crystal & space group & system & theory & remark & result \\
\hline
K$_6$Si$_2$O$_7$ & P2$_1$/c, No. 14 & uniaxial strain ε = +1.6% along [010] & DFT (r2SCAN) & - & strain energy per atom 0.826 meV atom⁻¹; uniaxial stress (tension positive) 0.965 GPa \\
AgCu & P3m1 & -0.75% biaxial strain in the (11-20) plane & DFT (PBEsol) & doubtful & strain energy per atom 0.738 meV atom⁻¹ \\
Sn$_3$GeSe$_8$ & P2/m, No. 10 & uniaxial strain ε = +1% along [100] & PBE+D3(BJ) & - & strain energy per atom 0.682 meV atom⁻¹; uniaxial stress (tension positive) 0.902 GPa \\
Ga$_3$TeS$_2$ & - & two-dimensional crystal, +0.75% in-plane uniaxial strain perpendicular to the shortest lattice vector & PET-OMAD-S (machine-learned potential) & - & strain energy per atom 0.395 meV atom⁻¹; uniaxial stress (tension positive) 0.514 N/m \\
AgAuTe & Cmcm & -4.5% uniaxial strain along [001] & PET-OMat-S+D3(BJ) (machine-learned potential) & doubtful: it relaxed to a cell whose proportions differ from the given one's by over 8% & strain energy per atom 1.647 meV atom⁻¹; uniaxial stress (tension positive) -0.513 GPa \\
gamma-triphosphorus pentanitride & - & uniaxial strain ε = -1.2% along [001] & optB88-vdW & - & strain energy per atom 0.757 meV atom⁻¹; uniaxial stress (tension positive) -2.214 GPa \\
epsilon-cobalt monosilicide & - & +3.6% biaxial strain parallel to (001) & DFT (PBEsol) & - & strain energy per atom 33.73 meV atom⁻¹; ⟨σ$_∥$⟩ (tension positive) 13.40 GPa \\
Li2AgHF2 & P-3m1 & -0.75% biaxial strain in the (0001) plane & SevenNet-l3i5 (machine-learned potential) & - & strain energy per atom 0.442 meV atom⁻¹; ⟨σ$_∥$⟩ (tension positive) -0.901 GPa \\
SiGe & Cm, No. 8 & +0.8% biaxial strain parallel to (001) & DFT (PBE) & - & strain energy per atom 1.534 meV atom⁻¹; ⟨σ$_∥$⟩ (tension positive) 1.391 GPa \\
4H-germanium & P6$_3$/mmc, No. 194 & -1.2% biaxial strain parallel to (0001) & RPBE & - & strain energy per atom 3.272 meV atom⁻¹; ⟨σ$_∥$⟩ (tension positive) -1.637 GPa \\
ZrSnS$_4$ & - & two-dimensional crystal, biaxial strain ε$_∥$ = -1% & DFT (LDA) & - & strain energy per atom 2.538 meV atom⁻¹; average in-plane stress (tensile positive) -0.905 N/m \\
Cd$_2$ZnSe$_3$ & I$\bar{4}$m2, No. 119 & +2% biaxial strain parallel to (001) & PET-OMat-S (machine-learned potential) & - & strain energy per atom 3.297 meV atom⁻¹; ⟨σ$_∥$⟩ (tension positive) 0.937 GPa \\
cubic zinc sulphide & - & +1% biaxial strain parallel to (001) & CHGNet 0.3.0 (machine-learned potential) & - & strain energy per atom 0.757 meV atom⁻¹; ⟨σ$_∥$⟩ (tension positive) 0.715 GPa \\
BP (boron phosphide) & P6$_3$/mmc, No. 194 & uniaxial strain ε = +0.5% along [1$\bar{1}$00] & DFT (LDA) & - & strain energy per atom 0.431 meV atom⁻¹; uniaxial stress (tension positive) 1.959 GPa \\
Sn$_3$PtS$_8$ & R$\bar{3}$m, No. 166 & +1.6% (0001) biaxial strain, out-of-plane dimension fixed & DFT (PBEsol) & - & strain energy per atom 3.254 meV atom⁻¹; ⟨σ$_∥$⟩ (tension positive) 1.488 GPa \\
MgZn$_2$O$_3$ & Imm2, No. 44 & +2% biaxial strain parallel to (001) & DFT (PBE) & - & strain energy per atom 2.859 meV atom⁻¹; ⟨σ$_∥$⟩ (tension positive) 1.836 GPa \\
Sc$_5$Al$_2$N$_7$ & C2/m, No. 12 & -1% biaxial strain parallel to (001) & DFT (PBEsol) & - & strain energy per atom 3.597 meV atom⁻¹; ⟨σ$_∥$⟩ (tension positive) -5.137 GPa \\
BaCaHf$_2$O$_6$ & Pm, No. 6 & uniaxially strained by +2.25% along [010], zero transverse strain & DFT (PBEsol) & - & strain energy per atom 5.860 meV atom⁻¹; uniaxial stress (tension positive) 5.878 GPa \\
RuCuAg & I4mm, No. 107 & +1.5% biaxial strain parallel to (110) & PET-OMat-S (machine-learned potential) & - & strain energy per atom 2.219 meV atom⁻¹; ⟨σ$_∥$⟩ (tension positive) 1.634 GPa \\
MgLiSn & F$\bar{4}$3m, No. 216 & uniaxial strain ε = +2% along [111] & PET-OMAD-S (machine-learned potential) & - & strain energy per atom 0.754 meV atom⁻¹; uniaxial stress (tension positive) 0.571 GPa \\
HfSSe & - & sheet, -1.6% uniaxial strain along a shortest lattice vector & DFT (PBE) & - & strain energy per atom 2.539 meV atom⁻¹; uniaxial stress (tension positive) -1.315 N/m \\
IrNi3Si4 & Cc & +0.8% uniaxial strain along [001] & GFN1-xTB (tight binding) & - & strain energy per atom 0.410 meV atom⁻¹; uniaxial stress (tension positive) 0.938 GPa \\
MgZnO$_2$ & Pm, No. 6 & -1% biaxial strain parallel to (010) & PET-OMat-S (machine-learned potential) & - & strain energy per atom 1.349 meV atom⁻¹; ⟨σ$_∥$⟩ (tension positive) -1.692 GPa \\
Co$_2$Ni$_2$GeSi$_3$ & Pm, No. 6 & uniaxial strain ε = +1% along [001] & MACE-MPA-0 (machine-learned potential) & - & strain energy per atom 0.513 meV atom⁻¹; uniaxial stress (tension positive) 1.334 GPa \\
Ti$_2$N$_2$O & Cmc2$_1$, No. 36 & uniaxial strain ε = +1% along [100] & DFT (PBEsol) & - & strain energy per atom 0.526 meV atom⁻¹; uniaxial stress (tension positive) 1.077 GPa \\
HfTiZr$_2$O$_8$ & I$\bar{4}$2m, No. 121 & uniaxial strain ε = +0.75% along [001] & PET-OMat-S (machine-learned potential) & - & strain energy per atom 0.507 meV atom⁻¹; uniaxial stress (tension positive) 1.863 GPa \\
Ge$_6$Sn$_2$Se$_7$Te & Pm, No. 6 & +1.5% biaxial strain parallel to (001) & DFT (PBEsol) & - & strain energy per atom 3.158 meV atom⁻¹; ⟨σ$_∥$⟩ (tension positive) 1.484 GPa \\
zincblende gallium arsenide & - & +2% (110) biaxial strain, out-of-plane dimension fixed & DFT (PBEsol) & - & strain energy per atom 8.763 meV atom⁻¹; ⟨σ$_∥$⟩ (tension positive) 3.119 GPa \\
SnGeSeTe & Pmn21 & -1% uniaxial strain along [001] & optB88-vdW & - & strain energy per atom 0.155 meV atom⁻¹; uniaxial stress (tension positive) -0.155 GPa \\
PbSc2B2O7 & R32 & -1% uniaxial strain along [0001] & PET-OMAD-S (machine-learned potential) & - & strain energy per atom 0.272 meV atom⁻¹; uniaxial stress (tension positive) -0.550 GPa \\
MgZn$_3$O$_4$ & I$\bar{4}$2m, No. 121 & +1.5% biaxial strain parallel to (100) & DFT (r2SCAN) & - & strain energy per atom 1.616 meV atom⁻¹; ⟨σ$_∥$⟩ (tension positive) 1.429 GPa \\
NbO$_2$ (niobium dioxide) & I4$_1$/a, No. 88 & +1.5% biaxial strain parallel to (001) & MACE-MPA-0 (machine-learned potential) & - & strain energy per atom 4.315 meV atom⁻¹; ⟨σ$_∥$⟩ (tension positive) 3.764 GPa \\